[PET-OMat-S (machine-learned potential)] orthorhombic ordered AgTiSi0.5Ge0.5 (space group Pmn2_1, #31), neutral Ti monovacancy (V_{Ti}) (7-fold site), 24-atom cell, from the pure elements: ΔE_f = 1.71 eV